Calculated properties

We ran DD-PBE0 on HSE06 geometries on a complex of N incorporated on the O sublattice and N incorporated on the O sublattice (N_{O}–N_{O}) in monoclinic zirconium dioxide (charge +2, spin 1, on the O site with 3 Zr at a mean 2.09 Å and the O site with 3 Zr at a mean 2.09 Å, about C1 symmetry, nucleus: Zr with 6 O at 2.07 to 2.26 Å and 1 N at 2.28 Å, 2.28 Å from the atom with the most spin) (remark: the ground state is unsure) and found that its CQ(⁹¹Zr) is 26.8 MHz and its atomic spin population (Voronoi partitioning) is 0.037 electrons.
We ran HSE06 on a complex of F incorporated on the O sublattice and La incorporated on the Hf sublattice (F_{O}–La_{Hf}) in ordered Hf0.5Zr0.5O2 (space group Pc) (polar orthorhombic phase, Hf and Zr in alternate (001) planes, charge -1, spin 1/2, on the O site with 1 Hf and 2 Zr at a mean 2.11 Å, about C1 symmetry, nucleus: Zr with 7 O at 2.07 to 2.21 Å, 3.31 Å from the atom with the most spin) (remark: not checked against measurements) and found that its CQ(⁹¹Zr) is 12.2 MHz and its η is 0.68.